Computed values

## freestanding HfO2 membrane with (110) faces and 6 cation layers, derived from the tetragonal P42/nmc polymorph, hkl in the 3.6 × 3.6 × 5.2 Å cell setting, O → 2 Cl substitution at a coverage of 1 per 26 Å² on each surface
r2SCAN+rVV10 results
remark: not checked against measurements; the film left that phase as it relaxed, and what it became depends on the search
effective coordination number in cation layer 1 (counted from the surface, mean of both faces): 5.4
effective coordination number in cation layer 2 (counted from the surface, mean of both faces): 6.5
effective coordination number in cation layer 3 (counted from the surface, mean of both faces): 6.7